{"compound": "W substituting for Co at the Σ5 (310)[001] symmetric tilt grain boundary in fluorite CoSi2", "system": "substituting for Co 1.8 Å from the boundary plane, one solute atom per 0.89 nm²", "method": "DFT-r2SCAN", "remark": "not checked against measurements; a lower, rearranged form isn't counted", "segregation energy from its most stable form, off the lattice sites beside an empty Co site, in bulk CoSi2 (negative if bound) [eV]": -1.24}